DFT results

crystal; space group; system; theory; remark; result
HfZrSe3Te; -; sheet; rSCAN; doubtful; electronic density of states near the Fermi level (within about 0.2 eV) 0.077 states/eV per atom
HfTi2MoN4; P3m1; at 6 GPa; LDA (VWN); -; electronic density of states near the Fermi level (within about 0.2 eV) 0.570 states/eV per atom
CrMoN2; P-3m1; on the lattice of WMoN2; LDA (VWN); -; "electronic density of states near the Fermi level (within about 0.2 eV) 0.823 states/eV per atom; average v_F 3.874 10⁵ m/s; highest spin magnetic moment among all atomic sites 0.000 μB"
SnSi3; Pmma; on the lattice of GeSi3; SCAN; -; electronic density of states near the Fermi level (within about 0.2 eV) 0.107 states/eV per atom
SnTiMoTe6; Cm; -; revPBE; -; electronic density of states near the Fermi level (within about 0.2 eV) 0.536 states/eV per atom
PdAu6AgIn2; P3m1; -; r²SCAN+SOC; doubtful; electronic density of states near the Fermi level (within about 0.2 eV) 0.332 states/eV per atom
ZrTaC2; Pmm2; -; PBE; -; "electronic density of states near the Fermi level (within about 0.2 eV) 0.668 states/eV per atom; average v_F 3.162 10⁵ m/s"
PbTiO2Te; Pmm2; -; r²SCAN+rVV10; -; electronic density of states near the Fermi level (within about 0.2 eV) 0.089 states/eV per atom
RuSi2; Fm-3m; on the lattice of CoSi2; r2SCAN; -; electronic density of states near the Fermi level (within about 0.2 eV) 0.579 states/eV per atom
Ta3W2Pt5; P4/mmm; -; revTPSS; doubtful; electronic density of states near the Fermi level (within about 0.2 eV) 0.705 states/eV per atom
CoNi2Si6; Immm; -0.5% biaxial strain in the (001) plane; PBEsol; -; electronic density of states near the Fermi level (within about 0.2 eV) 0.134 states/eV per atom
HfZrN2; P-6m2; -; PBEsol; -; electronic density of states near the Fermi level (within about 0.2 eV) 0.265 states/eV per atom
Cu2In5; I4/mmm; at 2 GPa; PBE+D3(BJ); -; electronic density of states near the Fermi level (within about 0.2 eV) 0.414 states/eV per atom
rocksalt hafnium nitride; -; -; PBE+SOC; -; "electronic density of states near the Fermi level (within about 0.2 eV) 0.301 states/eV per atom; average v_F 10.80 10⁵ m/s"
Mn3RhN; Pm-3m; at 3 GPa; PBEsol; -; electronic density of states near the Fermi level (within about 0.2 eV) 1.208 states/eV per atom
HfTiMoN3; P3m1; -; PBEsol; -; electronic density of states near the Fermi level (within about 0.2 eV) 0.526 states/eV per atom
Cu5NiSn2; Pmm2; +1.6% uniaxial strain along [010]; r2SCAN; -; electronic density of states near the Fermi level (within about 0.2 eV) 0.345 states/eV per atom
potassium tetrafluoroargentate(II) (K2AgF4); I4/mmm; -1.5% biaxial strain in the (110) plane; PBEsol; -; "electronic density of states near the Fermi level (within about 0.2 eV) 0.407 states/eV per atom; strain energy 1.291 meV/atom; average of the two in-plane principal stresses (tension taken as positive) -0.641 GPa"
La3Sc; Imm2; +2.4% uniaxial strain along [010], other dimensions held; r2SCAN; doubtful: the average over energy may be far from the value at the Fermi level itself, and can even change the other way; electronic density of states near the Fermi level (within about 0.2 eV) 1.641 states/eV per atom
MoGeSi; I4mm; -; LDA; -; "electronic density of states near the Fermi level (within about 0.2 eV) 0.151 states/eV per atom; average v_F 4.233 10⁵ m/s"
TiTa; Cmmm; +2.4% uniaxial strain along [100], other dimensions held; PBE; -; "electronic density of states near the Fermi level (within about 0.2 eV) 1.896 states/eV per atom; average v_F 3.350 10⁵ m/s; strain energy 5.309 meV/atom; tension-positive uniaxial stress 4.077 GPa"
TiVSi4; Amm2; +1.2% biaxial strain in the (010) plane; vdW-DF-cx; doubtful: the k-mesh, or the interpolation on it, may be too coarse; electronic density of states near the Fermi level (within about 0.2 eV) 0.498 states/eV per atom
NbWSe2Te2; P3m1; -; PBE+D3(BJ); -; electronic density of states near the Fermi level (within about 0.2 eV) 0.579 states/eV per atom
PtHgIn; P3m1; -3.6% biaxial strain in the (0001) plane; LDA; -; electronic density of states near the Fermi level (within about 0.2 eV) 0.416 states/eV per atom